First-principles data

Crystal	Space group	Method	Hill shear modulus [GPa]	E_Hill [GPa]	Polycrystalline Poisson's ratio ν (Hill average)	Polycrystalline P-wave velocity [km/s]	Speed of sound (shear waves, polycrystal) [km/s]	Debye temperature from elastic constants [K]
Rb2O	Pnma	PET-OMAD-S (machine-learned potential)	8.86	23.07	0.302	2.660	1.417	164.7